{"formula": "Na2 Pb3 Pu1 Se6", "sg": "C2/m, No. 12", "xc": "r2SCAN+rVV10", "Pb 6s orbital occupancy per atom": 1.9, "DOS-weighted average of E − E_VBM over occupied Pb 6s states [eV]": -7.01, "Pb 6p orbital occupancy per atom": 1.6, "Pu 6d orbital occupancy per atom": 2.4, "Pu 5f orbital occupancy per atom": 5.1, "DOS-weighted average of E − E_VBM over occupied Pu 5f states [eV]": -1.39}
{"formula": "Ba3 Cr1 O9 Sn2", "sg": "C2/m, No. 12", "xc": "r2SCAN+U", "Sn 5p orbital occupancy per atom": 0.9, "DOS-weighted average of E − E_VBM over occupied Sn 5p states [eV]": -4.32, "O 2p orbital occupancy per atom": 5.2, "DOS-weighted average of E − E_VBM over occupied O 2p states [eV]": -2.14}